CuPt2Sc [#47]; r²SCAN; ε″ (interband, 3 eV): 14; ε″ (interband, 5 eV): 11
Pt2PdSr2 [#71]; r²SCAN; ε″ (interband, 3 eV): 9.5; ε″ (interband, 5 eV): 6.4
Ga4Au3AgY2 [#115]; r²SCAN; ε″ (interband, 3 eV): 11; ε″ (interband, 5 eV): 6.8
LaNiAs2 [P4/nmm]; r²SCAN; ε″ (interband, 0.5 eV): 96; ε″ (interband, 0.75 eV): 50; ε″ (interband, 1 eV): 21; ε″ (interband, 1.25 eV): 9.9; ε″ (interband, 1.5 eV): 9.0; ε″ (interband, 2 eV): 12
La4SnAsSe2 [P2/m]; r2SCAN+rVV10; ε″ (interband, 0.5 eV): 3.4; ε″ (interband, 0.75 eV): 3.3; ε″ (interband, 1 eV): 5.8; ε″ (interband, 1.25 eV): 8.1; ε″ (interband, 1.5 eV): 8.1; ε″ (interband, 2 eV): 6.9
Ca3Y3Ge4 [Amm2]; r²SCAN; ε″ (interband, 3 eV): 13; ε″ (interband, 5 eV): 7.8
CaScAl4 [F-43m]; r²SCAN; ε″ (interband, 0.5 eV): 86; ε″ (interband, 0.75 eV): 45; ε″ (interband, 1 eV): 23; ε″ (interband, 1.25 eV): 18; ε″ (interband, 1.5 eV): 17; ε″ (interband, 2 eV): 30
ZnPd4Ca2Sb3 [#115]; r²SCAN; ε″ (interband, 3 eV): 6.2; ε″ (interband, 5 eV): 6.1